Computed values

We ran r2SCAN+rVV10 on a slab model of the orthorhombic Pca21 Hf0.5Zr0.5O2 (011) surface (free-standing, 8 cation layers) (polar c axis, layer-by-layer Hf/Zr ordering, 2 adsorbed H2O per face per 37 Å² surface unit cell) (remark: not checked against measurements; it may have no barrier to the lower form; only metastable) and found that its average bond length d_avg in cation layer 1 counted from the face on the positive side of the polarization is 2.113 angstrom, its average bond length d_avg in cation layer 2 counted from the face on the positive side of the polarization is 2.145 angstrom, its average bond length d_avg in cation layer 3 counted from the face on the positive side of the polarization is 2.118 angstrom, its average bond length d_avg in cation layer 4 counted from the face on the positive side of the polarization is 2.126 angstrom, its average bond length d_avg in cation layer 5 counted from the face on the positive side of the polarization is 2.119 angstrom and its average bond length d_avg in cation layer 6 counted from the face on the positive side of the polarization is 2.131 angstrom.
We ran r2SCAN+rVV10 on a substrate-free ZrO2 film 8 cation layers thick, cut parallel to the (011) plane of the monoclinic P21/c crystal (each surface carrying 2 added H2O per 38 Å²) (remark: not checked against measurements) and found that its bond length averaged over cation layer 1 as counted from each of the two surfaces is 2.108 angstrom, its bond length averaged over cation layer 2 as counted from each of the two surfaces is 2.135 angstrom, its bond length averaged over cation layer 3 as counted from each of the two surfaces is 2.141 angstrom and its bond length averaged over cation layer 4 as counted from each of the two surfaces is 2.140 angstrom.
When a free-standing (101) film of 5 cation layers cut from monoclinic (P21/c) HfO2 (bare) is calculated with r2SCAN+rVV10 (remark: not checked against measurements), the mean nearest-neighbor cation–anion distance in cation layer 1 from the face with higher E_vac is 2.028 angstrom, the mean nearest-neighbor cation–anion distance in cation layer 2 from the face with higher E_vac is 2.070 angstrom, the mean nearest-neighbor cation–anion distance in cation layer 3 from the face with higher E_vac is 2.135 angstrom, the mean nearest-neighbor cation–anion distance in cation layer 4 from the face with higher E_vac is 2.099 angstrom and the mean nearest-neighbor cation–anion distance in cation layer 5 from the face with higher E_vac is 2.023 angstrom.